Computed values

Hf2GaB6 (hafnium gallium boride) (P6/mmm, #191) by r2SCAN → ab-plane electron-phonon resistivity at room temperature 17.80 micro-ohm cm, phonon-limited electrical resistivity ρ_c at room temperature 14.34 micro-ohm cm, λ_e-ph 0.525, electronic MFP λ_e (T = 300 K) 8.499 nm
Sr-Ni compound Sr2Ni3 (P-3m1, #164) by r2SCAN → mean density of states in a window of roughly ±0.2 eV centred on E_F 0.819 states/eV per atom
GaAlIn2PAs3 (Pmm2, #25) by HSE06 → min. optical phonon freq. at Γ (imag. as negative) 58.32 cm^-1
Pb3SnSe3Te (R3m, #160) by r2SCAN → mean atomic volume 30.3 Å^3/atom
SrAuO2 (strontium gold oxide) (P4/mmm, #123) by SCAN → E_form -1.66 eV/atom
PbB2HfS6 (R-3, #148) by HSE06 → calculated band gap E_g 2.18 eV
La-Cu-Al-Ga compound LaCuAl2Ga (I4mm, #107), +3% equibiaxial strain in (001) by r2SCAN → mean atomic volume 19.9 Å^3/atom
Zr3C2N (P-3m1, #164) by r2SCAN → second-order elastic constant C33 472.7 GPa, second-order elastic constant C44 183.5 GPa, ν (Hill average) 0.198, longitudinal sound velocity v_l (polycrystalline) 8.448 km s⁻¹, transverse wave speed c_T in a polycrystalline solid 5.186 km s⁻¹, elastic Debye temperature θ_D 729.2 K
La2Ir2Ni (Immm), +3% biaxial strain in the (001) plane by HSE06 → calculated band gap E_g 0.00 eV
Cs2Na3AgF6 (cesium sodium silver fluoride) (C2, #5) by SevenNet-l3i5 (machine-learned potential) → E_form -2.43 eV/atom
CaSnP2O8 (C2/m, #12) by HSE06 → calculated minimum direct band gap 5.717 eV
Nb-Mo compound Nb5Mo3 (Pmm2, #25) by r²SCAN+SOC → mean density of states in a window of roughly ±0.2 eV centred on E_F 0.750 states/eV per atom